amorphous oxide with a metal composition of In:Ga:Zn = 3:1:2, O atom (neighbours Zn at 2.00 Å (which has 4 O), Zn at 2.00 Å (4 O), Ga at 2.09 Å (5 O), In at 2.16 Å (6 O)), defect-free, quenched sample 1, 1 eV broadening, energy scale calibrated to ZnO's measured peak by r2SCAN with a full core hole (remark: not checked against measurements; a learned potential made the glass) -> oxygen K-edge photoabsorption cross section at peak 1 of 4 0.86 Mb, peak absorption cross section at the oxygen K edge (2nd peak out of 4) 0.77 Mb, O K-edge absorption cross section at the 3rd of 4 peaks 0.80 Mb, O K-edge XAS peak cross-section (peak 4 of 4) 0.63 Mb
boron- and lutetium-codoped wurtzite AlN, with 16.7% and 16.7% of cation sites occupied, respectively, stress-free, one quasi-random Al32B8Lu8N48 cell by DFT-PBEsol (remark: the same calculation in r2SCAN+rVV10 missed its lab check) -> square of the thickness-mode electromechanical coupling factor k_t 6.3 %
H-capped Si₀.₅Ge₀.₅(100)-(2×1) (one H per dimer atom) after uptake of 4.9 HF per nm², 1.23 nm² cell by r2SCAN+rVV10 (remark: a rebuilt layer, which a real surface needn't reach; from a provisional projection; one random arrangement of the alloy) -> mean H-Si ICOHP for added hydrogen bonded to 1 Si -6.11 eV, mean H-Si bond order (ICOBI) for added H bonded to 1 Si 0.93
NO on the Si-terminated C49-TiSi₂(021) surface (a < c < b) by rev-vdW-DF2 (remark: the surface itself rearranges) -> smallest bond length between N of the adsorbate and Si of the surface 1.81 Å, smallest bond length between N of the adsorbate and Ti of the surface 2.11 Å, smallest bond length between O of the adsorbate and Si of the surface 1.77 Å, smallest bond length between O of the adsorbate and Ti of the surface 2.19 Å, d(N–O) in the adsorbate 1.50 Å
reduced-density amorphous InGaZnO₄ (ρ = 5.24 g cm⁻³), random O atom, defect-free by r2SCAN with a full core hole (remark: such values missed their lab check; a learned potential made the glass) -> site-averaged O K-edge NEXAFS centroid for the 3 atoms with a first coordination shell of 2 Ga and 1 Zn (528–548 eV window, 1 eV broadening, calibrated to the experimental peak position of ZnO) 538.75 eV, site-averaged O K-edge NEXAFS centroid for the 3 atoms with a first coordination shell of 2 In and 2 Zn (528–548 eV window, 1 eV broadening, calibrated to the experimental peak position of ZnO) 538.44 eV, site-averaged O K-edge NEXAFS centroid for the 3 atoms with a first coordination shell of 1 In and 2 Ga (528–548 eV window, 1 eV broadening, calibrated to the experimental peak position of ZnO) 538.43 eV, centroid of the O K-edge X-ray absorption spectrum between 528 and 548 eV, broadened by 1 eV, aligned to the experimental peak of ZnO and averaged over the 8 sites where O is coordinated by 1 In, 1 Ga and 1 Zn 538.43 eV
the aqueous cleavage of the Si-O bond of Si(CH3)3-OSiH3 (a cluster model of a low-k organosilicate) by HF with H3O⁺, 3 further explicit waters, etchant at 1 mol/L, its parts already together, direct path with no adduct by B3LYP-D4/C-PCM (remark: this method missed its lab check) -> Gibbs energy change at 25 °C on going from the structure at the foot of the ωB97M-V barrier to the one at its top 91.7 kJ/mol
the gas-phase dissociative electron attachment e⁻ + RhCp(CO)2 → Rh(CO)2⁻ + Cp by B2GP-PLYP-D3(BJ)//ωB97X-D3(BJ) (remark: not checked against measurements) -> thermodynamic energy threshold E_thr at 0 K 1.57 eV
Ca₅Cu₂Cd [I4/mcm, #140], r2SCAN structure by DFT (r2SCAN) -> ρ₀λ product along a (constant mean free path approximation) 19.3 ×10⁻¹⁶ Ω m², ρ₀λ product along c (constant mean free path approximation) 25.8 ×10⁻¹⁶ Ω m², resistivity × mean free path (constant MFP, based on direction-averaged conductivity) 21.0 ×10⁻¹⁶ Ω m²
Si₃₂C₁₆O₄₈H₃₂ model of organosilicate glass (SiCOH) in which one bridge in four is CH₂, reaction Si-C + NH3 → Si-NH2 + H-C of one molecule with one Si-C bond, at the bond with the lowest transition state found by r2SCAN on r2SCAN+rVV10 geometries (remark: barely checked against measurements; the glass is a bond-switching model; probably about 0.2 eV too low, to judge by coupled cluster on molecules) -> activation energy E_a from the lowest-energy pre-reaction state at the bond 0.75 eV
clean Ru(0001), reaction Ru(EtCp)2 → C14H17Ru* + H* (by C-H scission; Ru(EtCp)2 = bis(ethylcyclopentadienyl)ruthenium) at a full inhibitor layer of diethyl sulfide (bound by Et2S → C2H5S* + C2H5*; 2.5 per nm²), less one molecule per cell,, 1.57 nm² cell, gas at 10 Pa by transition-state theory on optB88-vdW//r2SCAN+rVV10 (remark: not checked against measurements; an unconfirmed saddle; assumes that the H is carried off; the inhibitors move aside, over an unknown barrier; with estimated vibrations) -> log10 of the site-normalized net reaction rate in s⁻¹ at 150 °C, with competing channels neglected 3.7, log10 of the site-normalized net reaction rate in s⁻¹ at 250 °C, with competing channels neglected 2.8, log10 of the site-normalized net reaction rate in s⁻¹ at 350 °C, with competing channels neglected 2.2
Si-Si bond cleavage in Si(SiH₃)₂(OH)-SiH₃ (a cluster model of silicon) by F⁻ in aqueous solution, 2 further explicit waters, etchant at 1 mol/L, associative path by ωB97M-V/SMD//B3LYP-D4 (remark: this method missed its lab check) -> electronic complexation energy (reactant complex minus separated reactants) -50.3 kJ/mol, electronic energy of TS1 (Si–F bond formation) relative to the isolated reactants -32.6 kJ/mol, electronic energy of adduct IM1 with respect to the separated reactants -38.7 kJ/mol, ΔE‡_elec (separated reactants → TS2, Si–Si bond rupture) -11.2 kJ/mol, electronic energy of the second intermediate (bond cleaved, new group on the central atom) relative to the separated reactants -10.6 kJ/mol, electronic energy of the hydrogen-transfer transition state (TS3) referenced to the infinitely separated reactants -2.6 kJ/mol
LuPdAl [P6̄2m, #189] by DFT-PBEsol (remark: not checked against measurements; the lattice has imaginary phonons at 295 K in one or more functionals) -> λ_e-ph 0.413, transport electron-phonon coupling constant λ_tr along a 0.440, transport EPC constant λ_tr (c axis) 0.525, logarithmically averaged phonon energy ħω_log 11.6 meV
OH-terminated amorphous SiO₂ (4.1 OH nm⁻²), reaction [C6H4N3]* + RuO4 → [C6H4N3]O2RuO2* at a full inhibitor layer of benzotriazole (bound by benzotriazole + OH* → C6H4N3* + H2O; 2.1 per nm²), less one molecule per cell,, 1.45 nm² cell by r2SCAN+rVV10 (remark: an unconfirmed saddle; one patch of a glass that a learned potential made; the reference layer relaxed to a lower form; the slab has a lower form) -> shorter active C-O distance in the transition state 1.95 Å, longer reacting C–O bond distance at the saddle point 2.02 Å
zinc blende Al₀.₇₅Sc₀.₂₅N doped with 4.17% Gd on the cation sites, stress-free, one quasi-random Al34Sc12Gd2N48 cell by HSE06 on r2SCAN+rVV10 geometries (remark: not checked against measurements; 4f levels left out) -> valence band top measured from that of the wurtzite phase, using anion alignment -0.02 eV, conduction band minimum relative to that of the wurtzite phase, anion-aligned -0.75 eV
hydroxyl-covered monoclinic HfO₂(1̄11) with OH densities of 2.3 nm⁻² (terminal) and 2.3 nm⁻² (bridging), N atom (bonded to 2 C and Si, and to Hf of the surface) of intact adsorbed SiMe2(NMe2)2, coverage 0.76 per nm² by r2SCAN ΔSCF on r2SCAN+rVV10 geometries (remark: its lab check passed, but had no case like this) -> N 1s core-electron binding energy (CEBE) from the adsorbate-free substrate's vacuum level on a scale anchored to one measured line 404.07 eV
reconstruction of the clean β-phase Ga₂O₃ (010) face, after HCl adsorption (5.1 molecules nm⁻²), 1.37 nm² cell by r2SCAN+rVV10 (remark: a rebuilt layer, which a real surface needn't reach; from a provisional projection) -> mean ICOHP of the intact O–Ga back bonds before modification, for surface O bonded to 1 H of the added atoms -5.88 eV, bond-averaged ICOHP for intact back bonds from surface O with 1 added H to neighboring Ga, after modification -5.49 eV
gaseous V(OMe)2⁺, triplet, cation of: dimethoxovanadium by ωB97X-D3(BJ) -> Hirshfeld charge of the vanadium atom 0.98 e, Hirshfeld fragment charge of each methoxido ligand 0.01 e, spin population (Hirshfeld) of the vanadium atom 2.11, Hirshfeld spin population per methoxide ligand -0.05
Rh_5 on TiN(111) with the next N plane completely substituted by O, lowest form found, unreacted with the surface by r2SCAN+rVV10 (remark: this method missed its lab check; rests on an intact structure that is metastable against reacting with the surface; an idealized termination) -> binding energy per atom relative to isolated adatoms (positive = bound) 1.05 eV, dissociation energy for loss of one atom as an isolated adatom 1.99 eV, energy per atom relative to the bulk metal 2.41 eV, mean adsorption energy per atom relative to free atoms (positive = exothermic) 3.38 eV, energy required to break up into separate 3- and 2-atom clusters on the surface 3.22 eV
α-BeO, point defect B_{Be}, in its lowest form at each charge by DD-r2SCAN (remark: not checked against measurements) -> relaxation volume in charge state +1 with the Fermi level at the valence band maximum -2.3 Å³, relaxation volume of the defect with charge +1, electron chemical potential at the CBM 5.8 Å³, formation energy shift per percent of tensile biaxial (001) strain, q = +1, at E_F = E_V 115 meV/%, rate of change of formation energy with axial tensile strain, stress applied along [100] only, charge +1, electron chemical potential at the valence band maximum 43 meV/%
4-layer stack of MoSi2N4 in AbBcBbA BcCaCcB CaAbAaC AbBcBbA stacking, sites lettered from the bottom, anions in capitals by r2SCAN+rVV10 (remark: not checked against measurements) -> average electrostatic potential at the atoms of layer 2 relative to those of layer 1 (layers numbered from the bottom) 132.8 mV, interlayer electron transfer from layer 1 up to layer 2 -2.64 ×10¹² cm⁻², average electrostatic potential at the atoms of layer 3 relative to those of layer 2 (layers numbered from the bottom) 132.1 mV, interlayer electron transfer from layer 2 up to layer 3 -2.67 ×10¹² cm⁻², average electrostatic potential at the atoms of layer 4 relative to those of layer 3 (layers numbered from the bottom) 126.2 mV, interlayer electron transfer from layer 3 up to layer 4 -2.65 ×10¹² cm⁻²
the gas-phase ion-pair formation e⁻ + SiCl3(OtBu) → SiCl2(OtBu)⁺ + Cl⁻ + e⁻ by r2SCAN-D4//ωB97X-D3(BJ) (remark: not checked against measurements) -> thermodynamic energy threshold E_thr at 0 K 8.13 eV
amorphous Ga-Zn oxide (Ga:Zn = 5:1), O atom (bonded to 2 Ga and 1 Zn; 3.43 Å from the defect) at interstitial H (charge -1; as a hydroxyl; nearest metals Ga at 2.6 Å, Zn at 2.7 Å, Ga at 3.1 Å, Ga at 3.2 Å and Ga at 3.3 Å) by HSE06 on r2SCAN geometries (remark: such values missed their lab check; a learned potential made the glass; metals trap two of the electrons, and in HSE06 such forms are almost never as stable as charge +1; includes a lasting rearrangement of the glass) -> nuclear quadrupole coupling constant C_Q of ¹⁷O 3.93 MHz
first transition state in the aqueous oxidation of the Si-Si bond of Si(OH)-Si under the dimer of a nine-atom cage cut from Si(100) and capped with H (a cluster model of silicon) by HO2⁻, 3 further explicit waters, etchant at 1 mol/L, multistep oxidation; at this point: Si-O forms by ωB97M-V/SMD//B3LYP-D4 -> Si(central)–Si(leaving) Wiberg index 0.92, central Si atomic charge (IAO) 0.67 e, IAO charge on the leaving Si 0.17 e, Wiberg bond index (WBI) for the incipient Si–O bond 0.18
4H-SiC [P63mc], P on Si's site next to a vacancy of Si, 4H polytype, charge -1, spin 1, on the hexagonal site of Si and the quasi-cubic site of Si, about Cs symmetry, nucleus: C with 3 Si at 1.82 to 1.83 Å, with the most spin, mean of 2 alike by r2SCAN on HSE06 geometries -> Voronoi spin population of the atom 0.573 electrons
surface-mediated loss of the CH₃NC(CH₃)NCH₂ ligand, Cu(CH₃NC(CH₃)NCH₂)* → Cu* + CH₃NC(CH₃)NCH₂*, on Al-terminated θ-CuAl₂(001) by RPBE//rev-vdW-DF2 (remark: no saddle, as the path falls straight to the products) -> peak energy of the proposed reaction pathway with respect to the adsorbed reactant 0.46 eV
wurtzite GaN with Mg on 16.7% of the cation sites and Ta on 8.33% of the cation sites, stress-free, one quasi-random Ga36Mg8Ta4N48 cell by r2SCAN+rVV10 -> density 6.028 g/cm^3, effective frequency of polar phonons polarised perpendicular to c 535 1/cm, effective polar phonon frequency (∥ c) 507 1/cm
decomposition of adsorbed C₂H₅ to adsorbed C₂H₄ and adsorbed H on the silicon-terminated (101̄1) face of hexagonal MoSi₂ by r2SCAN+rVV10//rev-vdW-DF2 (remark: the same calculation in rev-vdW-DF2 missed its lab check; the surface itself rearranges) -> E_a from the adsorbed reactant 1.33 eV
Al-terminated A15 Mo3Al(111) with a flat, clean surface, primitive surface cell by r2SCAN + Boltzmann transport (remark: this method missed its lab check on pure metals) -> diffusivity of surface scattering, 1 - p (0 if perfectly specular) 1.154, surface-scattering contribution to the resistivity–thickness product per surface, thick-film limit 26.75 μΩ cm nm, 1 - p, unrelaxed (0 for a specular surface) 1.183, (ρ − ρ_bulk)·d per surface of a thick film in the fully diffuse limit 23.19 μΩ cm nm
Rh [Fm-3m], adsorbed atomic O on the (111) surface, unreconstructed, with the B step (close-packed, with a triangular microfacet), on the vicinal (332) surface with terraces 12.3 Å wide, one O per 8.0 Å of step by RPBE on rescaled PBEsol geometries (remark: not checked against measurements) -> step-edge binding energy E_b (most favourable terrace site to most favourable step site, positive for attraction to the step) 0.24 eV, step energy change Δβ per unit length (O moved from terrace to step) -29 meV/Å, log₁₀(θ_step/θ_terrace) for the most favorable step and terrace sites in the dilute Boltzmann limit at 25 °C 4.0, log₁₀(θ_step/θ_terrace) for the most favorable step and terrace sites in the dilute Boltzmann limit at 200 °C 2.5, log₁₀(θ_step/θ_terrace) for the most favorable step and terrace sites in the dilute Boltzmann limit at 400 °C 1.8
Ni-doped monoclinic Hf₀.₅Zr₀.₅O₂ (P21/c) with Ni on 9.38% of cation sites and charge-compensating vacancies on 4.69% of O sites, stress-free, one quasi-random Zr15Hf14Ni3O61 cell by hybrid DFT (HSE06) (remark: not checked against measurements) -> computed band-gap energy (counting any defect levels) 4.36 eV
O-vacancy defect near the interface of an amorphous ZrO₂ film on amorphous Al₂O₃, 0.5 Å into the amorphous Al2O3 from interface 2, at a site bonded to 2 Al + 1 Zr by HISS (remark: one site in one model; a nearby site is lower; a lower state of another sort isn't counted; a lower structure may be missing; the same calculation in HSE06 missed its lab check) -> U_eff = E(q+1) + E(q−1) − 2E(q) at q = +1 0.29 eV
an O vacancy near the interface of Si4O5N2 on Si(001), 3.4 Å into the amorphous Si4O5N2 from interface 2, at a site bonded to 2 Si by hybrid DFT (HSE06) (remark: one site in one model; a metastable level; this method missed its lab check) -> +2/+1 trap level above the silicon valence band edge 0.11 eV, trap level depth E_c − E_t for the +2/+1 transition, relative to E_c of silicon 1.01 eV, (+2/+1) charge transition level above the VBM of amorphous Si₄O₅N₂ 2.43 eV, E_c − E(+2/+1), amorphous Si₄O₅N₂ 3.57 eV